GeH4 adsorption complex on O-terminated TiN(111), with the O overlayer continuing the N sublattice at 1 ML and one third of its atoms bonded to H, associative (non-dissociative) adsorption at 1.08 nm⁻² by r²SCAN+rVV10 (remark: an idealized termination) => shortest nonbonded distance from adsorbate Ge to surface O 3.03 Å, largest change in Ge-H bond length on adsorption 0.008 Å